Calculated properties

We ran MACE-MPA-0 (machine-learned potential) on Cd3CTe (Pmmm) (remark: doubtful: it relaxed to a cell whose proportions differ from the given one's by over 8%) and found that its average volume per atom is 23.1 Å^3/atom.